Simulation summary

| crystal | case | theory | remark | surface energy (mean of both faces, relative to the crystal and free HF at 0 K) [J/m²] | energy relative to the bulk monoclinic (P21/c) phase and free HF at 0 K [meV per cation] | energy change from the bare film (per HF taken up, negative if favorable) [eV] |
|---|---|---|---|---|---|---|
| a free-standing (111) film of 5 cation layers cut from monoclinic (P21/c) HfO2 | with 4 HF taken up on each face per 49 Å² cell | PBEsol on r2SCAN+rVV10 geometries | not checked against measurements | -0.83 | -252.1 | -1.693 |